Calculated properties

Compound	System	Functional	Remark	Result
amorphous Al2O3 with 7.2 OH per 100 Å² of surface	reaction O-H* + Si3H8 → O-SiH(SiH3)2* + H2, lateral cell area: 1.11 nm²	ωB97M-V//r2SCAN+rVV10	r2SCAN+rVV10 missed its lab check on barriers; a higher saddle may lie on the way; an unconfirmed saddle; includes a surface proton's move; one patch of a glass that a learned potential made; other bonds change too; the slab has a lower form	activation barrier relative to the adsorbed state 1.39 eV
amorphous HfO2 with 6.7 OH per 100 Å² of surface	reaction Si3H8 → SiH(SiH3)2* + H*, lateral cell area: 1.19 nm²	rev-vdW-DF2//r2SCAN+rVV10	r2SCAN+rVV10 missed its lab check on barriers; one patch of a glass that a learned potential made	activation barrier relative to the adsorbed state 1.09 eV; transition-state energy relative to the separated reactants 0.44 eV
amorphous WO3 with 4.1 OH per nm² (a model of tungsten's native oxide)	reaction Mo(NMe2)4 → Mo(NMe2)3* + NMe2* (Mo(NMe2)4 = tetrakis(dimethylamido)molybdenum), 1.46 nm² cell	rev-vdW-DF2//r2SCAN+rVV10	r2SCAN+rVV10 missed its lab check on barriers; from a constrained structure, not a true saddle; its electronic state is in doubt; one patch of a glass that a learned potential made	activation barrier relative to the adsorbed state 0.50 eV; transition-state energy relative to the separated reactants -1.34 eV
clean Mo(110)	reaction C3H9Si* → CH3* + C2H6Si* at a full inhibitor layer of chlorotrimethylsilane (bound by SiMe3Cl → SiC3H9* + Cl*; 2.0 per nm²), lateral cell area: 1.54 nm²	RPBE//r2SCAN+rVV10	r2SCAN+rVV10 missed its lab check on layers' densities and losses	energy barrier 0.42 eV
bare cubic-phase TaN(100) with a distortion	reaction Ru(dmbd)(CO)3 → C9H9O3Ru* + H* (by C-H scission, with the H going to the surface's N; Ru(dmbd)(CO)3 = tricarbonyl(2,3-dimethylbutadiene)ruthenium), lateral cell area: 1.54 nm²	RPBE//r2SCAN+rVV10	r2SCAN+rVV10 missed its lab check on barriers; a structure isn't fully relaxed; includes a rearrangement of the surface; its electronic state is in doubt; the adsorbed molecule has a nearly broken bond; the ideal slab's distortion is peculiar to this cell	activation barrier relative to the adsorbed state 2.03 eV
clean Cu(111)	reaction Ru(tmm)(CO)3 → C7H5O3Ru* + H* (by C-H scission; Ru(tmm)(CO)3 = tricarbonyl(trimethylenemethane)ruthenium), lateral cell area: 0.88 nm²	RPBE//r2SCAN+rVV10	r2SCAN+rVV10 missed its lab check on barriers; a lower, reacted state exists	activation barrier relative to the adsorbed state 0.90 eV
4H-SiC(0001), with one OH on each top Si atom	reaction O-H* + Ru(PhEt)(Et-chd) → O-Ru(Et-chd)(PhEt·H)* (Ru(PhEt)(Et-chd) = (1-ethyl-1,4-cyclohexadiene)(ethylbenzene)ruthenium), 0.98 nm² cell	rev-vdW-DF2//r2SCAN+rVV10	r2SCAN+rVV10 missed its lab check on barriers; a lower path may exist; crowded by its periodic images; on the hexagonally stacked one of this polytype's two terraces	activation barrier relative to the adsorbed state 2.28 eV; transition-state energy relative to the separated reactants 1.50 eV
OH/H-terminated Si(100)-(2×1) (one of each per dimer, all OH on the same side of the dimer row)	reaction Si-H* + Hf(NEtMe)4 → Si-Hf(NEtMe)3* + HNEtMe (Hf(NEtMe)4 = tetrakis(ethylmethylamido)hafnium), lateral cell area: 1.18 nm²	ωB97M-V//r2SCAN+rVV10	r2SCAN+rVV10 missed its lab check on barriers; crowded by its periodic images	activation barrier relative to the adsorbed state 1.24 eV; transition-state energy relative to the separated reactants -0.10 eV
hexagonal La2O3(0001) surface with a hydroxyl density of 10.0 OH/nm²	reaction O-H* + Ru(dmbd)(CO)3 → O-Ru(CO)3(dmbd·H)* (Ru(dmbd)(CO)3 = tricarbonyl(2,3-dimethylbutadiene)ruthenium), lateral cell area: 1.20 nm²	r2SCAN+rVV10	this method missed its lab check on barriers; a lower path may exist; other bonds change too; the slab has a lower form; the surface has many forms, and lower ones may exist	activation barrier relative to the adsorbed state 1.72 eV; transition-state energy relative to the separated reactants 0.88 eV
amorphous TiO2 with 4.1 OH per nm², carrying the product of O-H* + RuCpEt(CO)2 → O-Ru(C5H5)(CO)2* + C2H6	reaction Ru(C5H5)(CO)2* + H2 → RuH(CO)2* + CpH, 1.46 nm² cell	r2SCAN+rVV10	not checked against measurements; one patch of a glass that a learned potential made	activation barrier relative to the adsorbed state 2.34 eV; transition-state energy relative to the separated reactants 2.25 eV; ΔE_rxn (separated reactants → adsorbed products) 0.60 eV; net reaction energy with reactants and products at infinite separation 2.58 eV; desorption energy of the gaseous by-product 1.97 eV
amorphous SiO2 with 4.1 F per nm²	reaction F* + MoOCl4 → Cl* + MoOFCl3, 1.45 nm² cell	r2SCAN+rVV10	this method missed its lab check on barriers; a higher saddle may lie on the way; one patch of a glass that a learned potential made; the slab has a lower form	activation barrier relative to the adsorbed state 1.28 eV; transition-state energy relative to the separated reactants 0.58 eV
hydroxylated monoclinic ZrO2(-111), with 4.5 bridging OH per nm², carrying the product of Ru(C6H6)(chd) → Ru(C6H6)* + chd	reaction Ru(C6H6)* + H2 → RuH(C6H6·H)*, lateral cell area: 1.33 nm²	optB88-vdW//r2SCAN+rVV10	not checked against measurements; a lower path may exist	activation barrier relative to the adsorbed state 0.51 eV; transition-state energy relative to the separated reactants 0.35 eV
dimerized (100) face of Si0.5Ge0.5 (2×1 reconstruction, every dimer atom singly H-terminated)	reaction Si-H* + MoCl5 → Si-MoCl4* + HCl, lateral cell area: 1.22 nm²	r2SCAN+rVV10	this method missed its lab check on barriers; one random arrangement of the alloy	activation barrier relative to the adsorbed state 0.73 eV; transition-state energy relative to the separated reactants -0.10 eV
amorphous MoO3, OH coverage 4.1 nm⁻² (native MoOx model)	reaction O-H* + Ru(cymene)(chd) → O-Ru(chd)(cymene·H)* (Ru(cymene)(chd) = (1,3-cyclohexadiene)(p-cymene)ruthenium), lateral cell area: 1.46 nm²	r2SCAN+rVV10	this method missed its lab check on barriers; a lower path may exist; a spin crossing wasn't calculated; a structure isn't fully relaxed; its electronic state is in doubt; one patch of a glass that a learned potential made	activation barrier relative to the adsorbed state 1.80 eV; transition-state energy relative to the separated reactants -0.16 eV
W(110), with half a layer of O in threefold hollows (2×1)	reaction [C4H9S]* + MoCl5 → Cl* + [C4H9S]MoCl4 at a full inhibitor layer of butanethiol (bound by BuSH → C4H9S* + ½ H2; 5.3 per nm²), 1.70 nm² cell	r2SCAN+rVV10	not checked against measurements; a higher saddle may lie on the way; an inhibitor lifts off the surface, over an unknown barrier; from a constrained structure, not a true saddle; the adsorbed precursor is ionized, so this holds only at about one per cell	activation barrier relative to the adsorbed state 1.53 eV
bare NiSi(010), in the setting Pnma, whose b is the shortest axis	reaction Ru(EtCp)2 → C14H17Ru* + H* (by C-H scission; Ru(EtCp)2 = bis(ethylcyclopentadienyl)ruthenium), 1.13 nm² cell	RPBE//r2SCAN+rVV10	r2SCAN+rVV10 missed its lab check on barriers; a higher saddle may lie on the way; crowded by its periodic images; the adsorbed molecule has a nearly broken bond; the slab has a lower form	activation barrier relative to the adsorbed state 0.97 eV